Calculated properties

r²SCAN gives a substitutional Cl impurity at the O site (site 1 of 2) in paramelaconite (Cu4O3) (1 of 12 replaced) a substitution energy of 2.6 eV.

PET-MAD-S 1.6 (machine-learned potential) gives a substitutional In impurity at the Zn site in ordered BaMg0.75Zn0.25 in P4/mmm (1 of 4 replaced) a substitution energy of -0.9 eV.

GGA-PBEsol gives the (1 1 1) facet of MnCs2Br6 in Fm-3m (slab thickness = 12.2 Å) an ionization potential (IP) of 5.9 eV.

Experimentally, Ru2NdGe2 (I4/mmm) has a = 4.25, c = 9.979 Å (CeAl2Ga2 type). r²SCAN predicts that Ru2NdGe2 in I4/mmm has a unit-cell edge length a of 4.278 Å, a cell length c of 10.00 Å, a ρ_calc of 8.921 g/cm³, a mean nearest-neighbour distance of 2.604 Å and a smallest interatomic separation of 2.433 Å.

GGA-PBEsol predicts that a (010) film of Cs2Se (about 10 Å thick) has a unit-cell edge length a of 5.430 Å, a unit-cell parameter b of 5.937 Å, a mean nearest-neighbour distance of 3.472 Å and a vertical height h between the lowest and highest atoms of 7.403 Å.

HSE predicts that the (11-20) facet of ordered Hg0.25Zn0.75S in P3m1 (slab thickness = 9.6 Å) has a conduction band minimum below the vacuum level of 3.8 eV.

HSE gives SnSSe in F-43m a calculated smallest valence-to-conduction band gap at the same k-point of 1.560 eV.

r2SCAN+rVV10+SOC gives a substitutional In impurity at the Cd site in ordered Cd0.25Zn0.75S0.5Se0.5 in Cm (1 of 4 replaced) (remark: doubtful: it includes the strain energy of another functional's geometry) a substitution energy of 1.4 eV.

rVV10 predicts that a 2D sheet of InYSe3 in P3m1 (thickness of 3 layers) (remark: doubtful) has a workfunction of 6.9 eV.

HSE predicts that InPtZr in F-43m has a density of states N(E) averaged over approximately E_F ± 0.2 eV of 1.720 states/eV per atom and a ⟨v_F⟩ of 1.803 10⁵ m/s.

r²SCAN predicts that Se substituting for P (site 2 of 4) in In7AlP4As4 in Cm (1 in 12) has a unit-cell edge length a of 7.336 Å, a unit-cell parameter b of 4.233 Å, a cell length c of 27.62 Å, a mean dopant–neighbour distance over the 4 closest atoms of 2.736 Å and a volumetric strain based on volume per atom of 1.254 %.

GGA-PBEsol predicts that In2IrBa in R3m (remark: without LO-TO splitting) has a highest optical phonon frequency at Γ of 170 cm-1.